Simulation summary

Calculations on cubic antiperovskite Sr3AsN with DFT (PBE) yield a magnetization M of 0.0 μB per atom.

Calculations on Na4NiOF4 (R3m) with r2SCAN+U yield an energy relative to competing phases of 70 meV per atom.